Computed values

crystal & symmetry & system & functional & remark & result \\
\hline
La2PdCuGe2 & P-6m2, no. 187 & at p = 3 GPa & MACE-MPA-0 (machine-learned potential) & - & V/N 22.2 Å³/atom \\
CdZn3O4 & Amm2, no. 38 & - & r2SCAN & - & lowest optical phonon frequency at Γ (imaginary shown as negative) 37.60 cm^-1; mean κ_lat (T = 300 K) 7.648 W/(m K); average lattice thermal conductivity of the isotopically pure crystal at 300 K 7.883 W/(m K) \\
PtAu2Zn3 & P4/mmm, no. 123 & - & WC & - & electronic DOS in a window of about ±0.2 eV centered on the Fermi energy 0.297 states/eV per atom \\
Rb2NaInBr4 & P2/m, no. 10 & - & PBEsol & - & total (electronic + ionic) dielectric constant 9.5 \\
Mg4ZnO5 & Immm, no. 71 & - & PET-OMat-S (machine-learned potential) & - & lowest optical phonon frequency at Γ (imaginary shown as negative) 130.1 cm^-1; mean κ_lat (T = 300 K) 14.14 W/(m K); average lattice thermal conductivity of the isotopically pure crystal at 300 K 14.61 W/(m K) \\
HfSe3 & P21/m, no. 11 & biaxially strained by -1% in the (001) plane & LDA & - & electronic DOS in a window of about ±0.2 eV centered on the Fermi energy 0.100 states/eV per atom \\
Rh2MnAl & P4/mmm & - & HSE06 & - & formation energy per atom -0.99 eV per atom \\
MgAl2Si2 & P-3m1, no. 164 & - & PBEsol & - & product of resistivity and electron mean free path along the c direction 36.50 10⁻¹⁶ Ω m² \\
ZrRuSi2 & R-3m, no. 166 & - & MS2 & - & formation energy per atom -0.60 eV per atom \\
Au2ZnSnS3Se & P1, no. 1 & - & r2SCAN & - & ρ 6.553 g/cm³; average nearest-neighbor distance ⟨d_NN⟩ 2.359 angstrom; unit-cell edge length a 5.900 angstrom; length of lattice vector b 6.030 angstrom; c-axis length 6.790 angstrom; Au-site bond length averaged over the 4 nearest neighbours 2.680 angstrom \\
In2AlGaSe4 & I-42m, no. 121 & with the lattice vectors of In2AlGaTe4 & r2SCAN & without LO-TO splitting & maximum zone-center phonon frequency (no LO-TO splitting) 339 cm^-1 \\
WMoPt4 & P4/mmm, no. 123 & uniaxial [001] strain of +1.6% & r2SCAN & - & electronic DOS in a window of about ±0.2 eV centered on the Fermi energy 0.636 states/eV per atom; σ (uniaxial, tension positive) 4.761 GPa \\